Q: What does GW (G0W0 from r²SCAN) give for Hg2Cd2S3Se [P3m1]?
A: The theoretical smallest direct gap is 0.699 eV.